Computed values

| Crystal | System | Theory | Remark | Result |
|---|---|---|---|---|
| a-Si31.5Mg2.7O65.8 | - | r2SCAN+rVV10 | a learned potential made the glass; the cells have voids | density 2.29 g/cm³ |
| a-In18.2Sn13.8Ga5.2O62.8 | - | r2SCAN with HSE06's shift | a learned potential made the glass | refractive index at 633 nm 2.095 |
| a-Al2HfO5 | point defect C_i | hybrid DFT (HSE06) | this method failed its lab check; a learned potential made the glass | standard deviation over sites of the transition level above valence band (-1/-4) 0.31 eV; standard deviation over sites of the transition level above valence band (+2/-2) 0.25 eV |
| nickel-zirconium metallic glass (81 at.% Ni and 19 at.% Zr) | - | DFT (r2SCAN) | a learned potential made the glass | harmonic heat capacity (100 K) 0.229 J/(g K); harmonic heat capacity (150 K) 0.297 J/(g K); harmonic heat capacity (200 K) 0.330 J/(g K); harmonic heat capacity (250 K) 0.348 J/(g K); harmonic heat capacity (300 K) 0.358 J/(g K); harmonic heat capacity (400 K) 0.369 J/(g K) |
| a-SiN1.333 | point defect N_i, arithmetic mean over sites, Fermi level at E_V, with respect to molecular N2 | hybrid DFT (HSE06) | this method failed its lab check in oxides; a learned potential made the glass | formation energy (charge +1) 1.08 eV; formation energy (charge 0) 1.94 eV; formation energy (charge -1) 3.19 eV; formation energy (charge -2) 6.04 eV; formation energy (charge -3) 8.31 eV |
| a-Si18.8La12.7Al4.7O63.8 | - | r2SCAN+rVV10 | a learned potential made the glass | mean Born charge (Al) 2.76 e; mean Born charge (La) 3.98 e; mean Born charge (O) -1.94 e; mean Born charge (Si) 3.21 e |
| amorphous Sb24S28Te26Se22 | - | r2SCAN+rVV10 | a learned potential made the glass | static dielectric constant 33.9 |
| amorphous As30S70 | - | r2SCAN with HSE06's shift | a learned potential made the glass | refractive index at 1550 nm 2.321 |
| a-B24.2Ca16.5Al2.6O56.7 | - | r2SCAN+rVV10 | a learned potential made the glass | mean Born charge (Al) 2.78 e; mean Born charge (B) 2.13 e; mean Born charge (Ca) 2.38 e; mean Born charge (O) -1.73 e |
| amorphous Sb25Ge7Se68 | - | r2SCAN+rVV10 | a learned potential made the glass; this method failed its lab check; its conductivities tend to be low | Allen-Feldman thermal conductivity (100 K) 0.136 W/(m K); Allen-Feldman thermal conductivity (150 K) 0.144 W/(m K); Allen-Feldman thermal conductivity (200 K) 0.147 W/(m K); Allen-Feldman thermal conductivity (250 K) 0.148 W/(m K); Allen-Feldman thermal conductivity (400 K) 0.150 W/(m K); Allen-Feldman thermal conductivity (500 K) 0.150 W/(m K) |
| amorphous Ge36Si9Te28.6Se26.4 | - | hybrid DFT (HSE06) | a learned potential made the glass | calculated gap without tail states 1.690 eV |
| a-Bi28.3Pb14.6O57.1 | - | r2SCAN+rVV10 | a learned potential made the glass; the cells have voids; this method failed its lab check; its conductivities tend to be low | Allen-Feldman thermal conductivity (100 K) 0.213 W/(m K); Allen-Feldman thermal conductivity (150 K) 0.275 W/(m K); Allen-Feldman thermal conductivity (200 K) 0.320 W/(m K); Allen-Feldman thermal conductivity (250 K) 0.350 W/(m K); Allen-Feldman thermal conductivity (400 K) 0.396 W/(m K); Allen-Feldman thermal conductivity (500 K) 0.409 W/(m K) |
| a-Si32.5Li1.7O65.8 | - | r2SCAN+rVV10 | a learned potential made the glass | harmonic heat capacity (100 K) 0.263 J/(g K); harmonic heat capacity (150 K) 0.416 J/(g K); harmonic heat capacity (200 K) 0.545 J/(g K); harmonic heat capacity (250 K) 0.654 J/(g K); harmonic heat capacity (300 K) 0.746 J/(g K); harmonic heat capacity (400 K) 0.888 J/(g K) |
| a-Sn24.4W4.2In3.9O67.4 | - | r2SCAN with HSE06's shift | a learned potential made the glass | calculated Tauc gap 2.935 eV; refractive index at 633 nm 2.078 |
| amorphous germanium-arsenic-tellurium-selenium (21 at.% Ge, 18 at.% As, 47 at.% Te and 14 at.% Se) | - | r2SCAN+rVV10 | a learned potential made the glass | mean Born charge (As) 0.75 e; mean Born charge (Ge) 2.21 e; mean Born charge (Se) -1.75 e; mean Born charge (Te) -0.75 e |
| a-Al2MgO4 | point defect Nb_Al, site-averaged, E_F at the VBM, referenced to bcc Nb and fcc Al | DFT (r2SCAN) | the same calculation in HSE06 failed its lab check; a learned potential made the glass | formation energy (charge +2) -1.65 eV; formation energy (charge +1) 0.66 eV; formation energy (charge 0) 3.79 eV; formation energy (charge -1) 7.67 eV |
| a-Al16.6Hf11.6Si7.9O63.9 | - | r2SCAN+rVV10 | a learned potential made the glass | electronic dielectric constant 3.18; static dielectric constant 11.2 |
| a-In30.6W4.5Ga2.2O62.7 | - | r2SCAN with HSE06's shift | a learned potential made the glass | calculated Tauc gap 2.802 eV; refractive index at 633 nm 2.094 |
| a-Ti28.2Bi6.2O65.6 | - | r2SCAN+rVV10 | a learned potential made the glass | mean Born charge (Bi) 4.76 e; mean Born charge (O) -2.73 e; mean Born charge (Ti) 5.31 e |
| titanium-copper-iridium-cobalt metallic glass (52 at.% Ti, 30 at.% Cu, 13 at.% Ir and 5 at.% Co) | - | DFT (r2SCAN) | a learned potential made the glass; some cells are partly ordered | density 8.10 g/cm³ |
| amorphous germanium-tellurium-selenium (8 at.% Ge, 40 at.% Te and 52 at.% Se) | - | r2SCAN+rVV10 | a learned potential made the glass | density 4.92 g/cm³ |
| amorphous zirconium-silicon-nitrogen (51 at.% Zr, 29 at.% Si and 20 at.% N) | - | DFT (r2SCAN) | a learned potential made the glass | density 5.66 g/cm³ |
| a-Al13.1Si10.2Ti8Y5.1O63.6 | - | DFT (r2SCAN) | a learned potential made the glass | static dielectric constant 10.635 |
| amorphous indium-germanium-tellurium-sulfur (10 at.% In, 28 at.% Ge, 34 at.% Te and 28 at.% S) | - | r2SCAN with HSE06's shift | a learned potential made the glass; this method failed a lab check: Tauc gap, between like materials | calculated Tauc gap 0.751 eV |